Computed values

r2SCAN+rVV10 predicts that MgPSn [C2/m, no. 12] has an interband contribution to ε2 at 0.5 eV of 2.7, an interband contribution to ε2 at 0.75 eV of 3.8, an interband contribution to ε2 at 1 eV of 3.2, an interband contribution to ε2 at 1.25 eV of 6.1, an interband contribution to ε2 at 1.5 eV of 6.5 and an interband contribution to ε2 at 2 eV of 5.6.

DFT-r2SCAN predicts that Ir₂NbSrTa [I4̄m2, no. 119] has an interband contribution to ε2 at 0.5 eV of 30, an interband contribution to ε2 at 0.75 eV of 40, an interband contribution to ε2 at 1 eV of 28, an interband contribution to ε2 at 1.25 eV of 16, an interband contribution to ε2 at 1.5 eV of 14 and an interband contribution to ε2 at 2 eV of 14.

DFT-r2SCAN gives Hf₂RuV₃ [R3̄m, no. 166] an interband contribution to ε2 at 3 eV of 17 and an interband contribution to ε2 at 5 eV of 8.9.

DFT-r2SCAN gives Au₄Cu₂Zn₃ [C2/m, no. 12] an interband contribution to ε2 at 0.5 eV of 84, an interband contribution to ε2 at 0.75 eV of 49, an interband contribution to ε2 at 1 eV of 36, an interband contribution to ε2 at 1.25 eV of 20, an interband contribution to ε2 at 1.5 eV of 10 and an interband contribution to ε2 at 2 eV of 6.0.

DFT-r2SCAN predicts that Cu₂Ni₃Zn₂ [C2/m, no. 12] has an interband contribution to ε2 at 0.5 eV of 65, an interband contribution to ε2 at 0.75 eV of 43, an interband contribution to ε2 at 1 eV of 32, an interband contribution to ε2 at 1.25 eV of 25, an interband contribution to ε2 at 1.5 eV of 23 and an interband contribution to ε2 at 2 eV of 19.

DFT-r2SCAN gives Ag₃Ca₂Y [Cmmm, no. 65] an interband contribution to ε2 at 0.5 eV of 85, an interband contribution to ε2 at 0.75 eV of 32, an interband contribution to ε2 at 1 eV of 13, an interband contribution to ε2 at 1.25 eV of 6.0, an interband contribution to ε2 at 1.5 eV of 3.9 and an interband contribution to ε2 at 2 eV of 7.8.

DFT-r2SCAN gives CuPdSe₃ [P2₁/m, no. 11] an interband contribution to ε2 at 0.5 eV of 62, an interband contribution to ε2 at 0.75 eV of 49, an interband contribution to ε2 at 1 eV of 42, an interband contribution to ε2 at 1.25 eV of 34, an interband contribution to ε2 at 1.5 eV of 27 and an interband contribution to ε2 at 2 eV of 18.

DFT-r2SCAN predicts that MnPdAl2 [P4/mmm] has an interband contribution to ε2 at 0.5 eV of 11, an interband contribution to ε2 at 0.75 eV of 6.2, an interband contribution to ε2 at 1 eV of 9.0, an interband contribution to ε2 at 1.25 eV of 14, an interband contribution to ε2 at 1.5 eV of 11 and an interband contribution to ε2 at 2 eV of 8.0.

DFT-r2SCAN predicts that MgN₄ScTa₂ [P2/m, no. 10] has an interband contribution to ε2 at 3 eV of 4.2 and an interband contribution to ε2 at 5 eV of 2.6.

DFT-r2SCAN gives NNiZr₂ [Cmcm, no. 63] an interband contribution to ε2 at 3 eV of 13 and an interband contribution to ε2 at 5 eV of 6.8.

DFT-r2SCAN gives H₃PdYb [Pm3̄m, no. 221] an interband contribution to ε2 at 3 eV of 5.3 and an interband contribution to ε2 at 5 eV of 3.8.

DFT-r2SCAN gives B₂CaNi₂ [C2/c, no. 15] an interband contribution to ε2 at 3 eV of 9.9 and an interband contribution to ε2 at 5 eV of 4.8.

DFT-r2SCAN predicts that Mg₈Sn [I4/mmm, no. 139] has an interband contribution to ε2 at 0.5 eV of 118, an interband contribution to ε2 at 0.75 eV of 80, an interband contribution to ε2 at 1 eV of 51, an interband contribution to ε2 at 1.25 eV of 41, an interband contribution to ε2 at 1.5 eV of 32 and an interband contribution to ε2 at 2 eV of 15.

DFT-r2SCAN predicts that CoNiPd₆ [P4/mmm, no. 123] has an interband contribution to ε2 at 3 eV of 11 and an interband contribution to ε2 at 5 eV of 5.1.

DFT-r2SCAN predicts that P₃SSc₈Se₄ [R3̄m, no. 166] has an interband contribution to ε2 at 0.5 eV of 19, an interband contribution to ε2 at 0.75 eV of 4.7, an interband contribution to ε2 at 1 eV of 3.3, an interband contribution to ε2 at 1.25 eV of 12, an interband contribution to ε2 at 1.5 eV of 6.4 and an interband contribution to ε2 at 2 eV of 4.5.

DFT-r2SCAN predicts that BaAgGaSn2 [I-4m2] has an interband contribution to ε2 at 0.5 eV of 69, an interband contribution to ε2 at 0.75 eV of 34, an interband contribution to ε2 at 1 eV of 20, an interband contribution to ε2 at 1.25 eV of 26, an interband contribution to ε2 at 1.5 eV of 23 and an interband contribution to ε2 at 2 eV of 25.

DFT-r2SCAN predicts that Hf₂PtRh [Cmcm, no. 63] has an interband contribution to ε2 at 3 eV of 13 and an interband contribution to ε2 at 5 eV of 13.

DFT-r2SCAN predicts that MgRh4Zn2Al [P4/mmm] has an interband contribution to ε2 at 0.5 eV of 26, an interband contribution to ε2 at 0.75 eV of 22, an interband contribution to ε2 at 1 eV of 18, an interband contribution to ε2 at 1.25 eV of 12, an interband contribution to ε2 at 1.5 eV of 11 and an interband contribution to ε2 at 2 eV of 13.

DFT-r2SCAN gives Fe₃Ni [P4/mmm, no. 123] an interband contribution to ε2 at 3 eV of 15 and an interband contribution to ε2 at 5 eV of 6.0.

DFT-r2SCAN predicts that Ca3Pd9B2As [P-3m1] has an interband contribution to ε2 at 0.5 eV of 73, an interband contribution to ε2 at 0.75 eV of 61, an interband contribution to ε2 at 1 eV of 40, an interband contribution to ε2 at 1.25 eV of 28, an interband contribution to ε2 at 1.5 eV of 18 and an interband contribution to ε2 at 2 eV of 16.

DFT-r2SCAN gives L12 Al₃Sc an interband contribution to ε2 at 0.5 eV of 2.8, an interband contribution to ε2 at 0.75 eV of 8.3, an interband contribution to ε2 at 1 eV of 14, an interband contribution to ε2 at 1.25 eV of 16, an interband contribution to ε2 at 1.5 eV of 17 and an interband contribution to ε2 at 2 eV of 35.

DFT-r2SCAN predicts that AuRhZr [I4mm, no. 107] has an interband contribution to ε2 at 0.5 eV of 55, an interband contribution to ε2 at 0.75 eV of 43, an interband contribution to ε2 at 1 eV of 27, an interband contribution to ε2 at 1.25 eV of 13, an interband contribution to ε2 at 1.5 eV of 7.1 and an interband contribution to ε2 at 2 eV of 11.

DFT-r2SCAN gives Ca₃Rh₂Zn [R3̄c, no. 167] an interband contribution to ε2 at 0.5 eV of 18, an interband contribution to ε2 at 0.75 eV of 10, an interband contribution to ε2 at 1 eV of 13, an interband contribution to ε2 at 1.25 eV of 11, an interband contribution to ε2 at 1.5 eV of 14 and an interband contribution to ε2 at 2 eV of 12.

DFT-r2SCAN predicts that Co2ZnGa2 [P4/mbm] has an interband contribution to ε2 at 0.5 eV of 50, an interband contribution to ε2 at 0.75 eV of 30, an interband contribution to ε2 at 1 eV of 19, an interband contribution to ε2 at 1.25 eV of 12, an interband contribution to ε2 at 1.5 eV of 11 and an interband contribution to ε2 at 2 eV of 23.

DFT-r2SCAN gives MgO₆PtSr₂ [R3̄, no. 148] an interband contribution to ε2 at 3 eV of 0.19 and an interband contribution to ε2 at 5 eV of 4.1.

DFT-r2SCAN gives Y8GaAs3Se4 [R-3m] an interband contribution to ε2 at 0.5 eV of 9.8, an interband contribution to ε2 at 0.75 eV of 9.8, an interband contribution to ε2 at 1 eV of 11, an interband contribution to ε2 at 1.25 eV of 9.6, an interband contribution to ε2 at 1.5 eV of 7.4 and an interband contribution to ε2 at 2 eV of 4.6.

DFT-r2SCAN gives V5RuGa2 [P-4m2] an interband contribution to ε2 at 0.5 eV of 90, an interband contribution to ε2 at 0.75 eV of 73, an interband contribution to ε2 at 1 eV of 62, an interband contribution to ε2 at 1.25 eV of 46, an interband contribution to ε2 at 1.5 eV of 38 and an interband contribution to ε2 at 2 eV of 30.

DFT-r2SCAN predicts that Au₂Cu₃Pt₂ [C2/m, no. 12] has an interband contribution to ε2 at 3 eV of 10 and an interband contribution to ε2 at 5 eV of 5.4.

r2SCAN+rVV10 gives Bi₂La₄SnTe [I4̄m2, no. 119] an interband contribution to ε2 at 3 eV of 11 and an interband contribution to ε2 at 5 eV of 8.1.

DFT-r2SCAN gives Sr3Pd3Zn [Cmcm] an interband contribution to ε2 at 3 eV of 6.1 and an interband contribution to ε2 at 5 eV of 3.3.

DFT-r2SCAN gives B₄Mn₂Sc [Immm, no. 71] an interband contribution to ε2 at 3 eV of 13 and an interband contribution to ε2 at 5 eV of 8.5.

DFT-r2SCAN gives Ba₃C₄Ni [C2/m, no. 12] an interband contribution to ε2 at 0.5 eV of 14, an interband contribution to ε2 at 0.75 eV of 7.9, an interband contribution to ε2 at 1 eV of 8.7, an interband contribution to ε2 at 1.25 eV of 10, an interband contribution to ε2 at 1.5 eV of 9.1 and an interband contribution to ε2 at 2 eV of 7.0.